| Compound | Space group | Theory | Lowest optical phonon at the zone centre (negative if imaginary) [cm⁻¹] |
|---|---|---|---|
| ScAg$_2$Zn | Fm$\bar{3}$m | optB88-vdW | 96.28 |